Computed values

| formula | symmetry | case | method | remark | surface energy σ [J/m²] |
|---|---|---|---|---|---|
| rhombohedral TiWHf2C4 | R3m, rhombohedral | (11-20)-oriented surface, 7.9 Å thick film | DFT (r2SCAN) | - | 3.4 |
| Ca2Bi3 | C2/m | (100) surface, 12.0 Å film | DFT (r2SCAN) | - | 0.5 |
| orthorhombic Al2GaNiPd2Hf3 | Amm2, orthorhombic | (010)-oriented surface, 12.2 Å thick film | PET-OMat-S (machine-learned potential) | - | 1.8 |
| orthorhombic AgW5 | Cmmm, orthorhombic | (100)-oriented surface, 9.1 Å thick film | SevenNet-l3i5 (machine-learned potential) | - | 2.9 |
| tetragonal RuCs4O4 | I4/m, tetragonal | (100)-oriented surface, 8.5 Å thick film | DFT (PBEsol) | not the ground state | 0.3 |
| orthorhombic iridium sesquisulfide | Pbcn, orthorhombic | (010)-oriented surface, 6.0 Å thick film | PET-OMAD-S (machine-learned potential) | - | 1.3 |
| tetragonal vanadium dioxide | I4/m, tetragonal | (100)-oriented surface, 10.0 Å thick film | DFT (r2SCAN) | - | 0.5 |
| tetragonal Cu2EuSi2 | I4/mmm, tetragonal | (100)-oriented surface, 4.0 Å thick film | DFT (PBEsol) | - | 1.5 |
| tetragonal Zn4Au5Hf | P4/mmm, tetragonal | (110)-oriented surface, 6.6 Å thick film | DFT (r2SCAN) | - | 1.1 |
| VRh4Pt4 | I4/mmm | (110) surface, 17.3 Å film | DFT (PBEsol) | - | 2.3 |
| Pd2Au3Sn2 | C2/m | (010) surface, 5.2 Å film | HSE12s | doubtful: it includes the strain energy of another functional's geometry | 0.9 |
| tetragonal Ni2SrSi2N | I4/mmm, tetragonal | (100)-oriented surface, 7.6 Å thick film | hybrid DFT (HSE06) | doubtful: it includes the strain energy of another functional's geometry | 1.4 |
| tetragonal Zn3CoTi4 | P4/mmm, tetragonal | (110)-oriented surface, 10.7 Å thick film | SOGGA | doubtful: it includes the strain energy of another functional's geometry | 2.1 |
| Ga5P3Sb2 | Imm2 | (100) surface, 8.1 Å film | r2SCAN+D3(BJ) | - | 0.8 |
| cubic CuRhYLa | F-43m, cubic | (110)-oriented surface, 12.3 Å thick film | PET-OMAD-S (machine-learned potential) | - | 0.8 |
| CuAlSeTe | Cc | (010) surface, 4.1 Å film | HISS | doubtful: it includes the strain energy of another functional's geometry | 0.3 |
| tetragonal NpAsTe | P4/nmm, tetragonal | (100)-oriented surface, 10.1 Å thick film | PET-OMat-S (machine-learned potential) | - | 0.8 |
| orthorhombic PtZrSi2 | Cmcm, orthorhombic | (001)-oriented surface, 9.8 Å thick film | MACE-MPA-0 (machine-learned potential) | - | 1.5 |
| tetragonal Mg2SeTe | P4/mmm, tetragonal | (110)-oriented surface, 14.3 Å thick film | SevenNet-0 (machine-learned potential) | - | 0.1 |
| Co3AgCu3 | R3m | (11-20) surface, 6.4 Å film | PET-OMat-S (machine-learned potential) | - | 1.6 |
| SrHOBr | P63mc | (11-20) surface, 8.3 Å film | WC | - | 0.5 |
| Ti5Pd3 | P4/mmm | (110) surface, 4.1 Å film | DFT (r2SCAN) | - | 2.0 |
| AgSnSb | F-43m | (110) surface, 7.1 Å film | HISS | doubtful: it includes the strain energy of another functional's geometry | 0.4 |
| Sn3Se4 | C2/m | (001) surface, 12.4 Å film | HISS | doubtful: it includes the strain energy of another functional's geometry | 0.2 |